Simulation summary

When an ordered alloy with Ti on 1 of 16 Si sites in Si (Fd-3m, No. 227) (F-43m Si15Ti cell, zero net charge, (111)[11-2] shear deformation with all other strains free to relax) is calculated with HSE06 on r2SCAN geometries (remark: the structure may change to another form before the highest stress; on a coarse k-mesh that may miss the band edges), the band gap at the r2SCAN peak stress (highest occupied to lowest unoccupied level, zero if the solute adds carriers) is 0.19 eV.

When the bond scission of adsorbed CCHCH2CHC that gives CCHCHCHC* and H* on iridium (111) is calculated with harmonic transition-state theory on rev-vdW-DF2 (remark: this method missed its lab check on barriers), the log10 of the forward rate constant in s⁻¹ at 200 °C is 3.2, the log10 of the forward rate constant in s⁻¹ at 300 °C is 5.0, the log10 of the forward rate constant in s⁻¹ at 400 °C is 6.2 and the log10 of the backward rate constant in site⁻¹ s⁻¹ at 300 °C and unit coverages is 3.7.

We ran rev-vdW-DF2 on CNC(CH3)NC* dissociation to CNC(CH2)NC* + H* on the CoSi(100) surface exposing both Co and Si (remark: this method missed its lab check) and found that its Ea from the adsorbed reactant is 0.98 eV.

We ran r2SCAN+rVV10//rev-vdW-DF2 on C2H5 adsorbed on Ru(10-11) (remark: the same calculation in rev-vdW-DF2 missed its lab check) and found that its formation energy relative to CH4(g) and H2(g) is 0.47 eV.

We ran optB86b-vdW on r2SCAN geometries on vacancy-assisted silver migration in orthorhombic MoN (Pnma, No. 62) (on the Mo site, paired with a V_Mo, axes b < c < a, rich limits from the pure elements or spontaneous vacancy formation, competing phases ignored) (remark: the same calculation in r2SCAN missed its lab check; the perfect host can distort, which makes this less sure; a structure wasn't relaxed in its final electronic state; diffusion in real samples may be far faster) and found that its diffusion activation energy at the equilibrium vacancy concentration under Mo-rich conditions is 3.65 eV and its diffusion activation energy at the equilibrium vacancy concentration under N-rich conditions is 2.58 eV.

We ran r2SCAN on r2SCAN+rVV10 geometries on a C atom (in C4H10Ga; bonded to 2 H, C and Ga) of reacted GaEt3 (split into C4H10Ga (on W) and C2H5 (on W)) on bare W(110) surface (adsorbate coverage of 0.88 per nm²) (remark: other products may be lower) and found that its initial-state Bader charge of C (no core hole) is -0.30 e, its Bader charge on C in the core-hole state, including the charge of the hole is -1.15 e and its increase in the adsorbate's Bader electron population with the core hole (an overestimate of the charge transfer) is 0.69.

When a freestanding (-101)-oriented monoclinic ZrO2 (P21/c) thin film with a thickness of 8 cation layers (HF adsorbed on both faces, 1 per 35 Å² on each) is calculated with PBEsol on r2SCAN+rVV10 geometries (remark: not checked against measurements; sensitive to the arrangement of H), the abs. face-to-face vacuum-level offset is 0.00 eV.

When a 5-atom rhodium nucleus on the surface of monolayer MoSe2 (lowest-energy structure found, unreacted with the surface) is calculated with rev-vdW-DF2 (remark: the same calculation in r2SCAN+rVV10 missed its lab check), the Eb = [n E_adatom/slab − E_cluster/slab − (n − 1) E_slab]/n is 0.89 eV, the detachment energy of one atom to an isolated adatom is 1.50 eV, the formation energy per atom with respect to bulk metal is 2.22 eV and the per-atom atomization energy of the supported cluster, to free atoms and the bare surface is 3.89 eV.

We ran r2SCAN on r2SCAN+rVV10 geometries on a surface O atom (bonded to Si, and to O of the adsorbate; accepting an H bond from O; 2.0 Å below the adsorbate-free surface's top heavy atom) beside adsorbed atomic O on amorphous SiO2 with 4.1 OH per nm² (coverage 0.69 per nm²) (remark: one small patch, and a learned potential made the glass; the surface is metastable, as it has a lower form; a bond of the surface opens) and found that its initial-state Bader charge of O (no core hole) is -0.84 e.

We ran ωB97M-V without VV10//ωB97X-D3(BJ) on gaseous SiCl2(NEt2) (name: dichloro(diethylamido)silicon) and found that its magnitude of the dipole moment is 3.10 D.

When interstitial H near the interface of Al2O3 on As-terminated In0.5Ga0.5As(001) (1.2 Å into the In0.5Ga0.5As from interface 2, the lower As-terminated (001) face of In0.5Ga0.5As against Al2O3, bonded to 1 As at charge +1, bonded to 1 As at charge -1, Fermi level at the VBM of In0.5Ga0.5As, against H2 molecules) is calculated with HSE (remark: one site in one model; includes a wider rearrangement of the stack; not checked against measurements), the E^f (q = -1) is 0.60 eV.

We ran GGA-PBEsol on the band of the symmetric N-H stretch of weakly hydrogen-bonded NH2 bonded to Si (2 modes per cell) at the reacting site before the step N-H* + SiH3(NiPr2) → N-SiH3* + HNiPr2 on β-Si3N4(0001) covered with NH2 (6.0 nm⁻²) and NH (6.0 nm⁻²) (in-plane cell area of 1.5 nm²) and found that its average interatomic distance in the bonds that stretch is 1.023 angstrom.

When the band of the symmetric C-H stretch of CH2 bonded to C and N (2 modes per cell) at the reacting site after the step Ge-H* + Hf(NEtMe)4 → Ge-Hf(NEtMe)3* + HNEtMe on Ge(100)-(2×1) with the dangling bond of each dimer atom saturated by H (in-plane cell area of 1.3 nm²) is calculated with GGA-PBEsol (remark: the product may have lower forms), the harmonic vibrational frequency (intensity-weighted average) is 2857 cm⁻¹.

We ran ωB97X-D3(BJ) on gaseous SnEt2Cl2 (name: dichlorodiethyltin) and found that its zero-point energy is 3.644 eV.

We ran optB88-vdW//rev-vdW-DF2 on the reaction Mo(CH2CHCH2)Cp(CO)2* + O* → MoCp(CO)2* + CH2CH(CH2)O* on Mo(110) (remark: this method puts whole depositions too far uphill) and found that its reaction energy E_rxn, non-interacting separate adsorbates is 0.57 eV.

When a 4-atom platinum nucleus on the clean distorted cubic TaN(100) surface (no reaction with the surface) is calculated with r2SCAN+rVV10 (remark: this method missed its lab check; rests on an intact structure that is metastable against reacting with the surface; the slab's magnetism may be an artefact; a soft, vacancy-free slab, unlike the real crystal), the energy of the heaped or upright form less the flat-lying form is 1.50 eV.

We ran PBE0-D3(BJ) on the gas-phase reaction Si(NMe2)3(StBu) → Si(NMe2)3(SH) + Me2C=CH2 (remark: not checked against measurements) and found that its enthalpy of reaction at 298 K is 73.4 kJ/mol and its ΔS of reaction at T = 298 K and p = 1 bar is 205 J/(mol K).

When an isolated slab with 6 metal-atom layers built from bulk ferroelectric Pca21 Hf0.5Zr0.5O2 in the (111) orientation (c as the polar axis, Hf layers alternating with Zr layers, 45 Å² surface cell with 1 H⁺ bound to the negative side and 1 OH⁻ to the positive side) is calculated with r2SCAN+rVV10 (remark: not checked against measurements), the average bond length d_avg of O coordinated to 2 metal atoms at the surface with positive polarization charge is 2.02 angstrom, the mean Bader charge of 2-coordinate oxygen at the positively polarised face is -1.28 e, the average bond length d_avg of O coordinated to 3 metal atoms at the surface with positive polarization charge is 2.18 angstrom, the mean Bader charge of 3-coordinate oxygen at the positively polarised face is -1.33 e, the average bond length d_avg of O coordinated to 4 metal atoms at the surface with positive polarization charge is 2.19 angstrom and the mean Bader charge of 4-coordinate oxygen at the positively polarised face is -1.35 e.

We ran r2SCAN ΔSCF on r2SCAN+rVV10 geometries on a C atom (bonded to 2 H, C and Zn) of intact adsorbed ZnEt2 on hydroxylated monoclinic HfO2(-111), with 2.3 terminal OH and 2.3 bridging OH per nm² (coverage 0.76 per nm²) (remark: not checked against measurements) and found that its core-level C 1s binding-energy shift (relative to C bonded to 2 H, C and Zn in gaseous ZnEt2) is -1.10 eV, its initial-state part of the C 1s shift (relative to C bonded to 2 H, C and Zn in gaseous ZnEt2) is 0.22 eV and its final-state (screening) part of the C 1s shift (relative to C bonded to 2 H, C and Zn in gaseous ZnEt2) is -1.32 eV.

We ran rev-vdW-DF2 with HSE06 band edges on zinc at the titanium position (Zn_Ti) in anatase TiO2 (I4_1/amd, No. 141) (μi = μi(pure element) for every species) (remark: not checked against measurements) and found that its formation energy ΔEf with the Fermi level at the center of the bandgap is 7.38 eV and its q minimizing the formation energy E_f(q) at EF = Eg/2 above the VBM is -2 e.

When CH3C(CH2)NH* dissociation to CH3C(CH2)N* + H* on the NiSi(111) surface exposing both Ni and Si is calculated with RPBE//rev-vdW-DF2, the Ea from the adsorbed reactant is 1.46 eV.

We ran r²SCAN on Hf0.5Zr0.5O2:Sm (Pca2₁, 18.8% cation-site substitution, 4.69% of O sites vacant for charge balance) (zero stress, single Hf13Zr13Sm6O61 SQS, single domain, axis 1 ∥ long axis, axis 3 ∥ P (fluorite reference)) (remark: not checked against measurements; the polar phase is strongly distorted; a more distorted form of the stress-free polar phase is lower) and found that its stiffness matrix element C11 is 305 GPa, its stiffness matrix element C22 is 357 GPa, its stiffness matrix element C33 is 351 GPa, its stiffness matrix element C23 is 129 GPa, its stiffness matrix element C13 is 105 GPa and its stiffness matrix element C12 is 127 GPa.

We ran r²SCAN on an O atom (neighbours Ga at 1.87 Å (which has 3 O), In at 2.06 Å (5 O), In at 2.15 Å (6 O); 3.54 Å from the defect) at an O vacancy holding one H (charge -1; as H on metal; the missing O was bonded to 2 In, 1 Ga and 1 Zn; nearest metals Ga at 1.9 Å, Zn at 1.9 Å, In at 2.1 Å, In at 2.3 Å and In at 3.7 Å) in amorphous In-Ga-Zn oxide (In:Ga:Zn = 3:1:2) (remark: such values missed their lab check; a learned potential made the glass; metals trap two of the electrons, and in HSE06 such forms are almost never as stable as charge +1) and found that its ¹⁷O quadrupole coupling constant (C_Q) is 5.36 MHz and its EFG asymmetry parameter η is 0.37.

When an O atom (neighbours Ga at 1.83 Å (which has 4 O), In at 2.10 Å (5 O), In at 2.30 Å (5 O)) in amorphous InGaZnO4 (cooled at 270 K/ps) (defect-free, quenched sample 3, 1 eV broadening, energy scale calibrated to ZnO's measured peak) is calculated with r2SCAN with a full core hole (remark: not checked against measurements; a learned potential made the glass), the O K-edge absorption cross section at the 1st of 3 peaks is 0.87 Mb, the O K-edge XAS peak cross-section (peak 2 of 3) is 1.03 Mb and the O K-edge XANES intensity at the top of peak 3 of 3 (as a cross section) is 0.60 Mb.